GGA-PBE run on monoclinic Al2 Ga1 In1 P4 (Cm, no. 8), (010) slab, slab thickness = 6.0 Å finished: surface energy = 0.80 J/m²
GGA-PBE run on zinc-blende InN, (110) slab, slab thickness = 10.6 Å (remark: doubtful: it includes the strain energy of another functional's geometry) finished: surface energy = 1.29 J/m²
LDA run on InAl5 (C2/m), (010) surface, 18.2 Å film (remark: doubtful: it includes the strain energy of another functional's geometry) finished: surface energy = 1.01 J/m²
GGA-PBEsol run on trigonal Au1 Cu1 Sb2 (P-3m1, no. 164), (10-10) slab, slab thickness = 7.4 Å finished: surface energy = 0.46 J/m²
MS2 run on Ga3NAs2 (P3m1), (11-20) surface, 5.6 Å film (remark: doubtful: it includes the strain energy of another functional's geometry) finished: surface energy = 0.50 J/m²
PET-OMAD-S (machine-learned potential) run on arsenopyrite-type RuSbS, (001) slab, slab thickness = 8.6 Å finished: surface energy = 1.12 J/m²
r2SCAN+SOC run on bcc Mo, (110) slab, slab thickness = 8.9 Å (remark: doubtful: it includes the strain energy of another functional's geometry) finished: surface energy = 3.08 J/m² [measured: Mo (bcc, Im-3m): mean surface energy 2.2 J/m²]
PET-OMat-S (machine-learned potential) run on tetragonal Al4 W1 (I4/m, no. 87), (110) slab, slab thickness = 9.3 Å finished: surface energy = 1.60 J/m²
PBE+D3(BJ) run on MgZnO2 (R-3m), (11-20) surface, 9.1 Å film (remark: doubtful: it includes the strain energy of another functional's geometry) finished: surface energy = 2.15 J/m²
PET-OMat-S (machine-learned potential) run on AlB2-type YB2, (11-20) slab, slab thickness = 8.2 Å finished: surface energy = 1.90 J/m²
r²SCAN run on A-La2O3, (0001) slab, slab thickness = 12.1 Å (remark: doubtful: it includes the strain energy of another functional's geometry) finished: surface energy = 0.77 J/m²
LAK run on NaCl-type CdS, (001) slab, slab thickness = 5.4 Å (remark: doubtful: it includes the strain energy of another functional's geometry) finished: surface energy = 0.28 J/m²
GGA-PBE run on rhombohedral Al1 Ga1 O3 (R-3, no. 148), (10-11) slab, slab thickness = 8.1 Å finished: surface energy = 1.58 J/m²
MACE-MPA-0 (machine-learned potential) run on cubic GaAs, (110) slab, slab thickness = 6.1 Å finished: surface energy = 0.58 J/m² [measured: surface energy 0.87 J/m² ((110) face, fracture energy, fracture experiments)]
r²SCAN run on orthorhombic In1 N5 Sc3 Y1 (Imm2, no. 44), (010) slab, slab thickness = 6.9 Å (remark: doubtful: it includes the strain energy of another functional's geometry) finished: surface energy = 1.13 J/m²
GGA-PBE run on trigonal As2 In3 P1 (P3m1, no. 156), (11-20) slab, slab thickness = 6.4 Å (remark: doubtful: it includes the strain energy of another functional's geometry) finished: surface energy = 0.50 J/m²